Computed values

Within DFT (r2SCAN), a neutral v_O center in BaPb2(SO4)3 [#1] (O-rich chemical potentials) is found to have a defect formation energy of 2.67 eV.
Within DFT (r2SCAN), Pt4Ag5 [#139] is found to have a formation energy from the elements of 0.00 eV atom⁻¹.
Within r2SCAN+rVV10, MgZn2S3 [#36] is found to have a shear modulus of 28 GPa and a Young's modulus of 75 GPa.
Within GW (G0W0@r2SCAN), orthorhombic MgSiN2 [Pna21] is found to have a calculated bandgap energy of 6.31 eV. As measured, it has a band gap of 5.6 eV (X-ray emission and absorption).
Dilute-limit Ni incorporation in Ti5Si4 [#62] was studied in DFT-PBEsol, where its ΔH_sol(Ni on Ti site) equals -0.15 eV, its enthalpy of solution of Ni substituting for Ti at the solubility limit equals 0.89 eV and its misfit volume of substitutional nickel on the titanium sublattice equals -7.5 Å3.
Within r2SCAN+rVV10, Zr2Sb [#139] is found to have a calculated density of 7.49 g cm⁻³, an energy relative to competing phases of -28 meV atom⁻¹, a crystal binding energy relative to isolated atoms of 5.69 eV atom⁻¹ and a DOS(EF) of 0.64 per eV per atom.
a DyNiSi2(010) slab [#63] was studied in RPBE, where its energy of adsorption of CO (GGA-RPBE) equals -1.17 eV.
Within DFT (r2SCAN), a neutral v_N center in ZnTi6N4 [#63] (N-rich chemical potentials) is found to have a defect formation energy of 3.77 eV.
a Ti4Nb3Al9(101) slab [#123] was studied in DFT (r2SCAN) (remark: on the Ti2NbAl5 side of (101), next to Nb and Ti), where its NH3 dissociated-state energy with the fragments next to each other (r2SCAN meta-GGA) equals -2.08 eV.
Within r2SCAN+rVV10, huttonite (ThSiO4) is found to have a shear modulus of 74 GPa and a Young's modulus of 193 GPa.
Within a search for surface states (r2SCAN), cristobalite-type BPO4 (face: (1 0 0), atoms: as cut) is found to have a calculated part of the energy gap Eg taken up by surface states of 6.62 eV, a calculated intrusion of filled surface bands into the bulk gap of 3.11 eV and a calculated in-gap extent of unoccupied surface states below the bulk CBM of 3.51 eV.
Within hybrid DFT (HSE06), Sr2Hf3O8 [#12] is found to have a magnetic moment of 0.00 Bohr magnetons per atom.
Within G0W0 with spin-orbit coupling, Ga2Si2O7 [C2/c] is found to have a calculated bandgap energy of 7.37 eV.
Within hybrid DFT (HSE06), Ba17PbCr12S36 [C2] is found to have a cell volume per atom of 23.6 Å³ per atom.
Hf24VGe15 [#44] was studied in DFT (r2SCAN), where its calculated bandgap energy equals 0.00 eV.
Pr5Si3 [I4/mcm] was studied in DFT (r2SCAN) (remark: 4f moments left out), where its magnetic moment equals 0.12 Bohr magnetons per atom.
Sc3IrO6 [#148] was studied in DFT (r2SCAN), where its calculated bandgap energy equals 2.50 eV.
Within HSEsol, Ca2V2O7 [#2] is found to have a magnetic moment of 0.00 Bohr magnetons per atom.
TmMoO4F [P21/c] was studied in hybrid DFT (HSE06), where its calculated density equals 6.11 g cm⁻³ and its energy relative to competing phases equals 3 meV atom⁻¹.
a V5CAs3(0001) slab [#193] was studied in DFT (r2SCAN), where its surface energy equals 1.14 J/m².
Within DFT-PBEsol, a CoNi3Ge4(210) slab [#6] (spin polarization neglected) is found to have a surface energy of 1.75 J/m².
Within DFT (r2SCAN), the (110) surface of half-Heusler NbCoSb [F-43m] (remark: on (110), with the saddle 0.54 eV below the gas) is found to have a dissociative adsorption barrier of gas-phase NH3 (r2SCAN) of 0.00 eV.
NdZrSb [I4/mmm] was studied in DFT-PBEsol, where its calculated density equals 7.64 g cm⁻³, its energy relative to competing phases equals -38 meV atom⁻¹ and its DOS(EF) equals 1.03 per eV per atom.
A Co_i center in tetragonal CdP2 was studied in DFT (r2SCAN), where its ΔV_rel(Co_i) equals 22.8 Å3 and its change in total magnetization of the cell upon insertion of one Co atom equals 1 Bohr magnetons.